DFT results

rVV10 run on C₁₆H₁₂O₂Se₉ (No. 2) finished: energy of formation = 0.08 eV per atom
PET-OMat-S (machine-learned potential) run on AlGaYZn₂ (No. 17) finished: energy of formation = -0.41 eV per atom
rVV10 run on BiSn₃ (No. 122) (remark: doubtful: it includes the strain energy of another functional's geometry) finished: energy of formation = 0.06 eV per atom
WC run on VRu2TiN4 (P3m1) (remark: doubtful: it includes the strain energy of another functional's geometry) finished: energy of formation = -0.69 eV per atom
BEEF-vdW run on Al₅Cu₃NiPt (No. 99) finished: energy of formation = -0.43 eV per atom
r2SCAN run on Cd₂SiTe₄ (No. 121) finished: energy of formation = -0.36 eV per atom
r2SCAN run on B₃Ru₂ (No. 194) finished: energy of formation = -0.36 eV per atom
r2SCAN run on rhombohedral trinickel carbide finished: energy of formation = 0.04 eV per atom [expt.: Ni3C (hexagonal, R-3c): formation enthalpy 36 kJ/mol (298 K)]
optB88-vdW run on Hf2PdNiSi4 (Pm) (remark: doubtful: it includes the strain energy of another functional's geometry) finished: energy of formation = -0.35 eV per atom
r2SCAN run on Ga₁₂W (No. 204) (remark: doubtful) finished: energy of formation = 0.00 eV per atom
r2SCAN run on BaFeLa₂O₆ (No. 148) finished: energy of formation = -2.79 eV per atom
PBEsol run on CuMoO₄ (No. 65) (remark: doubtful) finished: energy of formation = -1.42 eV per atom [expt.: CuMoO4 (P-1): formation enthalpy -225 kcal/mol (298 K)]
SCAN run on Se₂Te₄V₃ (No. 156) (remark: doubtful: it includes the strain energy of another functional's geometry) finished: energy of formation = -0.48 eV per atom
LDA run on MgPt₈ (No. 139) (remark: doubtful: it includes the strain energy of another functional's geometry) finished: energy of formation = -0.25 eV per atom
PET-MAD-S 1.6 (machine-learned potential) run on AgAu₂CaIn₃Y₂ (No. 8) finished: energy of formation = -0.74 eV per atom
r2SCAN run on Ir4MgZnTi2 (I4/mmm) finished: energy of formation = -0.79 eV per atom
revTPSS run on Sc2FeAl4Si2 (I4/mmm) finished: energy of formation = -0.52 eV per atom
r2SCAN run on NbO₄Ru (No. 65) finished: energy of formation = -2.07 eV per atom
HSE06 run on ordered BaIn₁.₅Ga₀.₅O₄ (No. 143) finished: energy of formation = -1.90 eV per atom
PBEsol run on Al₄BP₅ (No. 119) finished: energy of formation = -0.39 eV per atom
PET-MAD-S 1.6 (machine-learned potential) run on CdZnSeTe (R3m) finished: energy of formation = -0.62 eV per atom
r2SCAN run on SeSnTe₄Zn₄ (No. 139) finished: energy of formation = -0.27 eV per atom
PBEsol run on LaCuO3 (Pm-3m) finished: energy of formation = -2.11 eV per atom
PET-MAD-S 1.6 (machine-learned potential) run on RuSiZr (No. 189) finished: energy of formation = -1.01 eV per atom